| Crystal | Case | Method | Remark | Infrared intensity per cell for polarization perpendicular to the surface [km/mol] |
|---|---|---|---|---|
| low-cristobalite SiO2(101) (single-silanol coverage: 4.9 nm⁻²) | band of the Si-O stretch of O bonded to Al and Si (mixed with the Al-O stretch of O bonded to Al and Si; one mode per cell) at the reacting site after the step O-SiMe3* + AlMe3 → O-AlMe2* + SiMe4 (earlier: SiMe3(NMe2) binds at O-H and loses NMe2 as HNMe2), cell area 1.6 nm² | r²SCAN+rVV10 | not checked against measurements; the product may have lower forms | 180 |